WC gives a neutral phosphorus vacancy defect in As2 In4 P1 Sb1 [R3m] (32-atom host supercell) a computed occupied-unoccupied gap of 0.000 eV.

optB88-vdW predicts that Bi3 Sb1 Te6 [P1] has a computed occupied-unoccupied gap of 0.184 eV.

DFT (LDA) gives As5 Ga2 In3 [I-4m2] a computed occupied-unoccupied gap of 0.000 eV.

DFT (LDA) predicts that a vanadium dopant on a hafnium site (site 2 of 2) in Hf3 Se8 Zr1 [P2/m] (1 out of 6) (remark: doubtful: the moment doesn't fit the electron count, so bands are partly filled on this k-mesh) has a computed occupied-unoccupied gap of 0.000 eV.